Simulation summary

Q: What does r2SCAN give for NbFeNiRu in Pmmm?
A: The atomic volume is 13 Å^3/atom.